{"compound": "Rb2GeF2Cl4", "space_group": "I4/mmm", "system": "constrained to the Cs2GeF2Cl4 lattice", "method": "DD-RSH-CAM", "computed VBM–CBM gap [eV]": 7.4}
{"compound": "Sc2InAl2GaN6", "space_group": "Pm", "method": "GW (G0W0@HSE06)", "computed VBM–CBM gap [eV]": 3.2}